## HfTi3Mn3Ir (Pmmm)
GGA-PBEsol results
average nearest-neighbor distance around Ti (CN = 8): 2.607 Å

## TiNbTa8Mo2 (P-1)
r²SCAN results
average nearest-neighbor distance around Ti (CN = 8): 2.851 Å

## Ti₂NbCo₄Ag (P2/m, no. 10)
GGA-PBEsol results
average nearest-neighbor distance around Ti (CN = 8): 2.523 Å
average nearest-neighbor distance around Nb (CN = 8): 2.585 Å

## ordered Hf₀.₅Ti₀.₅Te₃ (P1, no. 1)
rVV10 results
average nearest-neighbor distance around Ti (CN = 8): 2.975 Å